Simulation summary

Q: What does r2SCAN, quasi-harmonic to first order give for BeGeN₂ (Pna2₁)?
A: The mean linear thermal expansion at 300 K by r2SCAN is 4.1 10⁻⁶/K, the mean linear thermal expansion from 300 to 1000 K by r2SCAN is 6.4 10⁻⁶/K, the mean Grüneisen parameter at 300 K by r2SCAN is 0.95 and the thermal pressure coefficient at 300 K by r2SCAN is 2.50 MPa/K.

Task: estimate the r2SCAN, quasi-harmonic to first order result for Pt₃LaSe₄ (Pm3̄n).
Answer: mean linear thermal expansion at 300 K by r2SCAN 6.9 10⁻⁶/K, mean linear thermal expansion from 300 to 1000 K by r2SCAN 7.2 10⁻⁶/K, mean Grüneisen parameter at 300 K by r2SCAN 1.22 and thermal pressure coefficient at 300 K by r2SCAN 2.22 MPa/K

Q: What does r2SCAN, quasi-harmonic to first order give for NbAlO₃ (P6̄m2)?
A: The mean linear thermal expansion at 300 K by r2SCAN is 5.0 10⁻⁶/K, the mean linear thermal expansion from 300 to 1000 K by r2SCAN is 6.5 10⁻⁶/K, the mean Grüneisen parameter at 300 K by r2SCAN is 1.31, the thermal pressure coefficient at 300 K by r2SCAN is 3.60 MPa/K, the thermal expansion along a at 300 K by r2SCAN is 2.5 10⁻⁶/K and the thermal expansion along b at 300 K by r2SCAN is 2.5 10⁻⁶/K.

Q: What does r2SCAN, quasi-harmonic to first order give for Mg₁₃Dy₃ (Pm3̄m)?
A: The mean linear thermal expansion at 300 K by r2SCAN is 18.4 10⁻⁶/K, the mean Grüneisen parameter at 300 K by r2SCAN is 1.39 and the thermal pressure coefficient at 300 K by r2SCAN is 2.27 MPa/K.

Q: What does r2SCAN, quasi-harmonic to first order give for Mg₂₃La₆Si (Fm3̄m)?
A: The mean linear thermal expansion at 300 K by r2SCAN is 15.9 10⁻⁶/K, the mean linear thermal expansion from 300 to 1000 K by r2SCAN is 16.7 10⁻⁶/K, the mean Grüneisen parameter at 300 K by r2SCAN is 1.23 and the thermal pressure coefficient at 300 K by r2SCAN is 1.85 MPa/K.

Q: What does r2SCAN+rVV10, quasi-harmonic to first order give for FeSeS (Pmn2₁)?
A: The mean linear thermal expansion at 300 K by r2SCAN is 8.3 10⁻⁶/K, the mean linear thermal expansion from 300 to 1000 K by r2SCAN is 9.3 10⁻⁶/K, the mean Grüneisen parameter at 300 K by r2SCAN is 1.46 and the thermal pressure coefficient at 300 K by r2SCAN is 3.50 MPa/K.

Task: estimate the r2SCAN, quasi-harmonic to first order result for Zn₂BeGeP₂Se₂ (P4̄m2).
Answer: mean linear thermal expansion at 300 K by r2SCAN 7.2 10⁻⁶/K, mean linear thermal expansion from 300 to 1000 K by r2SCAN 8.2 10⁻⁶/K, mean Grüneisen parameter at 300 K by r2SCAN 0.91 and thermal pressure coefficient at 300 K by r2SCAN 1.66 MPa/K

Q: What does r2SCAN, quasi-harmonic to first order give for NbYN₂ (R3m)?
A: The mean linear thermal expansion at 300 K by r2SCAN is 5.5 10⁻⁶/K, the mean linear thermal expansion from 300 to 1000 K by r2SCAN is 6.6 10⁻⁶/K, the mean Grüneisen parameter at 300 K by r2SCAN is 1.49 and the thermal pressure coefficient at 300 K by r2SCAN is 3.80 MPa/K.

Task: estimate the r2SCAN, quasi-harmonic to first order result for Al₃Ta₂TiHf (P6̄m2).
Answer: mean linear thermal expansion at 300 K by r2SCAN 7.6 10⁻⁶/K, mean linear thermal expansion from 300 to 1000 K by r2SCAN 8.2 10⁻⁶/K, mean Grüneisen parameter at 300 K by r2SCAN 1.52 and thermal pressure coefficient at 300 K by r2SCAN 3.38 MPa/K

Q: What does r2SCAN, quasi-harmonic to first order give for ErGaO3 (P63cm)?
A: The mean linear thermal expansion at 300 K by r2SCAN is 7.6 10⁻⁶/K, the mean linear thermal expansion from 300 to 1000 K by r2SCAN is 8.9 10⁻⁶/K, the mean Grüneisen parameter at 300 K by r2SCAN is 1.49, the thermal pressure coefficient at 300 K by r2SCAN is 4.00 MPa/K, the thermal expansion along a at 300 K by r2SCAN is 11.4 10⁻⁶/K and the thermal expansion along b at 300 K by r2SCAN is 11.4 10⁻⁶/K.

Q: What does r2SCAN, quasi-harmonic to first order give for YTh4N5 (R-3m)?
A: The mean linear thermal expansion at 300 K by r2SCAN is 7.3 10⁻⁶/K, the mean linear thermal expansion from 300 to 1000 K by r2SCAN is 8.0 10⁻⁶/K, the mean Grüneisen parameter at 300 K by r2SCAN is 1.74 and the thermal pressure coefficient at 300 K by r2SCAN is 3.85 MPa/K.

Q: What does r2SCAN+rVV10, quasi-harmonic to first order give for InAlN2 (Pna21)?
A: The mean linear thermal expansion at 300 K by r2SCAN is 3.5 10⁻⁶/K, the mean linear thermal expansion from 300 to 1000 K by r2SCAN is 5.1 10⁻⁶/K, the mean Grüneisen parameter at 300 K by r2SCAN is 0.81 and the thermal pressure coefficient at 300 K by r2SCAN is 1.82 MPa/K.

Q: What does r2SCAN, quasi-harmonic to first order give for Mg6GaO8 (Fm-3m)?
A: The mean linear thermal expansion at 300 K by r2SCAN is 11.6 10⁻⁶/K, the mean linear thermal expansion from 300 to 1000 K by r2SCAN is 14.0 10⁻⁶/K, the mean Grüneisen parameter at 300 K by r2SCAN is 1.53 and the thermal pressure coefficient at 300 K by r2SCAN is 4.93 MPa/K.

Q: What does r2SCAN, quasi-harmonic to first order give for HfZrFe4 (F-43m)?
A: The mean linear thermal expansion at 300 K by r2SCAN is 7.9 10⁻⁶/K, the mean linear thermal expansion from 300 to 1000 K by r2SCAN is 8.4 10⁻⁶/K, the mean Grüneisen parameter at 300 K by r2SCAN is 1.29 and the thermal pressure coefficient at 300 K by r2SCAN is 3.40 MPa/K.

Q: What does r2SCAN, quasi-harmonic to first order give for Cu3Au-type Ni₃Mn?
A: The mean linear thermal expansion at 300 K by r2SCAN is 11.3 10⁻⁶/K, the mean linear thermal expansion from 300 to 1000 K by r2SCAN is 12.1 10⁻⁶/K, the mean Grüneisen parameter at 300 K by r2SCAN is 1.82 and the thermal pressure coefficient at 300 K by r2SCAN is 6.23 MPa/K.

Q: What does r2SCAN, quasi-harmonic to first order give for MnYAsO₆ (P312)?
A: The mean linear thermal expansion at 300 K by r2SCAN is 4.6 10⁻⁶/K, the mean linear thermal expansion from 300 to 1000 K by r2SCAN is 6.0 10⁻⁶/K, the mean Grüneisen parameter at 300 K by r2SCAN is 0.91 and the thermal pressure coefficient at 300 K by r2SCAN is 2.37 MPa/K.

Q: What does r2SCAN, quasi-harmonic to first order give for CoTe (P63/mmc)?
A: The mean linear thermal expansion at 300 K by r2SCAN is 17.4 10⁻⁶/K, the mean linear thermal expansion from 300 to 1000 K by r2SCAN is 18.0 10⁻⁶/K, the mean Grüneisen parameter at 300 K by r2SCAN is 1.90 and the thermal pressure coefficient at 300 K by r2SCAN is 4.09 MPa/K.

Q: What does r2SCAN, quasi-harmonic to first order give for Ni₂VNb₃ (Fmm2)?
A: The mean linear thermal expansion at 300 K by r2SCAN is 7.8 10⁻⁶/K, the mean linear thermal expansion from 300 to 1000 K by r2SCAN is 8.2 10⁻⁶/K, the mean Grüneisen parameter at 300 K by r2SCAN is 1.60 and the thermal pressure coefficient at 300 K by r2SCAN is 4.26 MPa/K.

Task: estimate the r2SCAN, quasi-harmonic to first order result for VTiO₃ (R3c).
Answer: mean linear thermal expansion at 300 K by r2SCAN 6.3 10⁻⁶/K, mean linear thermal expansion from 300 to 1000 K by r2SCAN 7.8 10⁻⁶/K, mean Grüneisen parameter at 300 K by r2SCAN 1.28 and thermal pressure coefficient at 300 K by r2SCAN 3.92 MPa/K

Task: estimate the r2SCAN, quasi-harmonic to first order result for BeMoO4 (P3121).
Answer: mean linear thermal expansion at 300 K by r2SCAN 16.5 10⁻⁶/K, mean linear thermal expansion from 300 to 1000 K by r2SCAN 19.1 10⁻⁶/K, mean Grüneisen parameter at 300 K by r2SCAN 0.39 and thermal pressure coefficient at 300 K by r2SCAN 0.74 MPa/K

Q: What does r2SCAN, quasi-harmonic to first order give for monoclinic hafnium molybdate (C2/c)?
A: The mean linear thermal expansion at 300 K by r2SCAN is 6.6 10⁻⁶/K, the mean linear thermal expansion from 300 to 1000 K by r2SCAN is 7.7 10⁻⁶/K, the mean Grüneisen parameter at 300 K by r2SCAN is 0.82 and the thermal pressure coefficient at 300 K by r2SCAN is 1.91 MPa/K.
Experimentally, HfMo2O8 (trigonal, P-31c) has a linear thermal expansion coefficient of -6.6 10⁻⁶/K (along a, 298 to 973 K).

Task: estimate the r2SCAN+rVV10, quasi-harmonic to first order result for cubic K3Bi (Fm-3m).
Answer: mean linear thermal expansion at 300 K by r2SCAN 46.9 10⁻⁶/K, mean Grüneisen parameter at 300 K by r2SCAN 1.87 and thermal pressure coefficient at 300 K by r2SCAN 1.96 MPa/K

Q: What does r2SCAN, quasi-harmonic to first order give for ZnCo2O4 (P2/m)?
A: The mean linear thermal expansion at 300 K by r2SCAN is 10.6 10⁻⁶/K, the mean linear thermal expansion from 300 to 1000 K by r2SCAN is 12.1 10⁻⁶/K, the mean Grüneisen parameter at 300 K by r2SCAN is 1.63 and the thermal pressure coefficient at 300 K by r2SCAN is 5.13 MPa/K.

Task: estimate the r2SCAN, quasi-harmonic to first order result for monoclinic aluminium niobate (C2/m).
Answer: mean linear thermal expansion at 300 K by r2SCAN 3.5 10⁻⁶/K, mean linear thermal expansion from 300 to 1000 K by r2SCAN 4.9 10⁻⁶/K, mean Grüneisen parameter at 300 K by r2SCAN 0.79 and thermal pressure coefficient at 300 K by r2SCAN 1.95 MPa/K